DFT results

ωB97X-D3(BJ) predicts that gaseous AlCl3(AsH3) (name: (arsine)trichloroaluminium) has a ZPE correction of 0.821 eV, a lowest harmonic frequency of 60 cm⁻¹ and a max. harmonic vib. freq. of 2368 cm⁻¹.

r2SCAN on r2SCAN+rVV10 geometries gives an O atom (in C2H4O2; bonded to C, and to Si of the surface) of reacted acetic acid (inserted into a surface Ge-Si bond) on Si₀.₅Ge₀.₅(100) with every Si–Ge dimer saturated by OH (on Si) and H (on Ge), adjacent dimers in a row oppositely oriented (areal coverage of 0.82 per square nanometer) (remark: one random arrangement of the alloy; other products may be lower) an O Bader charge (ground state) of -1.42 e, a net Bader charge of the core-ionized oxygen atom, core-hole charge included of -0.83 e and an adsorbate's uptake of Bader electrons in response to core ionisation (overstates the charge transfer) of 0.35.